Calculated properties

## clean Mo(110) single-crystal surface, ordered monolayer of the thiol C11H22S (R-SH → RS* + ½ H2, R = undec-10-enyl), 1-molecule cell, 3.58 molecules/nm²
rev-vdW-DF2 results
remark: this kind of calculation missed its lab check
film thickness from the topmost atom of the uncoated substrate to the topmost atom of the monolayer, ignoring hydrogen: 11.3 angstrom

## gas-phase dissociation Ru(allyl)(CO)3 → Ru(CO)3 + allyl
B2GP-PLYP-D3(BJ)//ωB97X-D3(BJ) results
remark: not checked against measurements
bond dissociation energy at 0 K: 2.66 eV

## Br-substituted β-Ga<sub>2</sub>O<sub>3</sub>(010) (rearranged, initially clean, 2.9 O replaced per nm², 2 Br per replaced O), reaction O(surface) + Br2(g) → 2 Br(surface) + 1/2 O2(g), periodic surface cell, 1.37 nm² in area
r2SCAN+rVV10 results
remark: not checked against measurements; a rebuilt layer, which a real surface needn't reach
ΔE<sub>r</sub> averaged over coverage from 0 to this value: -1.24 eV

## gas-phase dissociation HfCp2H → HfCpH + Cp
ωB97M-V//ωB97X-D3(BJ) results
remark: not checked against measurements; a ground state's spin is unsure; spin-contaminated; a structure keeps a stray imaginary mode
bond dissociation energy at 0 K: 4.86 eV

## Si₂Ge-back-bonded Ge dangling bond near the interface of SiO<sub>2</sub> with strain-free Si<sub>0.5</sub>Ge<sub>0.5</sub>(001), 1.4 Å into the Si0.5Ge0.5 from interface 1, total charge 0, reaction: Ge• + H2 → Ge-H + H
r2SCAN + transition-state theory with a kT/h prefactor results
remark: one path at one site in one model; the released atom ends up bonded, not free; the same calculation in HSE06 missed its lab check
log10(k<sub>forward</sub> [s⁻¹]), ZPE included, at 125 °C: -1.9
log10(k<sub>forward</sub> [s⁻¹]), ZPE included, at 400 °C: 4.4
zero-point-corrected log10 of the reverse reaction rate in s⁻¹ at 125 °C: 3.5
zero-point-corrected log10 of the reverse reaction rate in s⁻¹ at 400 °C: 7.6

## amorphous InGaZnO4, O atom (bonded to 3 In and 1 Zn at 1.99 to 2.38 Å), defect-free, quenched sample 6
LAK on r2SCAN geometries results
remark: such values missed their lab check; a learned potential made the glass
oxygen-17 quadrupolar coupling C_Q: -2.77 MHz

## bare NiAl(110), W atom (bonded to 5 Cl, and to Ni of the surface) of intact adsorbed WCl5, coverage 1.08 per nm²
r2SCAN ΔSCF on r2SCAN+rVV10 geometries results
remark: not checked against measurements; about the mean of a spin-split line; may include a change of magnetic state; less sure for a transition metal in a compound
W 4f7/2 BE shift from W with 6 bonded F neighbors in WF<sub>6</sub> vapor (WF of the adsorbate-free surface added): -8.96 eV
relaxation contribution to the W 4f7/2 chemical shift relative to W bonded to 6 F in the free WF<sub>6</sub> molecule, after addition of the adsorbate-free substrate's work function: -4.44 eV

## pair of neutral In and Sn atoms in vacuum, lowest state found, E(AB) − E(A) − E(B)
scalar-relativistic LDA results
remark: not checked against measurements
interaction energy ΔE<sub>int</sub> at 0.35 Å: 9144.1 eV
interaction energy ΔE<sub>int</sub> at 0.4 Å: 6345.2 eV
interaction energy ΔE<sub>int</sub> at 0.45 Å: 4607.7 eV
interaction energy ΔE<sub>int</sub> at 0.5 Å: 3430.5 eV
interaction energy ΔE<sub>int</sub> at 0.6 Å: 1947.1 eV
interaction energy ΔE<sub>int</sub> at 0.7 Å: 1123.7 eV

## amorphous In-Ga oxide (In:Ga = 2:1), O atom (bonded to 3 In at 2.09 to 2.15 Å), defect-free, quenched sample 1
r2SCAN results
remark: such values missed their lab check; a learned potential made the glass
oxygen-17 quadrupolar coupling C_Q: 5.03 MHz
asymmetry η<sub>Q</sub> of the quadrupole coupling tensor: 0.60

## an isolated pair of neutral Se and Pt atoms, lowest electronic state found, relative to the separate atoms
scalar-relativistic r2SCAN results
remark: not checked against measurements; lacks spin-orbit coupling, which matters here
interaction energy ΔE<sub>int</sub> at 1.8 Å: -1.119 eV
interaction energy ΔE<sub>int</sub> at 2 Å: -3.837 eV

## gas-phase dissociative ionization e⁻ + Ta(NtBu)Br2 → TaBr2 + NtBu⁺ (rearranged) + 2 e⁻
r2SCAN-D4//ωB97X-D3(BJ) results
remark: not checked against measurements; a ground state's spin is unsure
thermochemical reaction threshold ΔE(0 K): 12.02 eV

## non-crystalline In–Ga–Zn oxide with [In]:[Ga]:[Zn] = 5:1:6, Zn atom (bonded to 4 O; 3.83 Å from the defect) at interstitial H (charge +1; as a hydroxyl; nearest metals Zn at 2.5 Å, Zn at 2.6 Å, In at 2.7 Å, In at 3.0 Å and Zn at 3.3 Å)
HSE06 on r2SCAN geometries results
remark: such values missed their lab check; a learned potential made the glass
⁶⁷Zn quadrupole coupling C_Q (eQV_zz/h): -24.7 MHz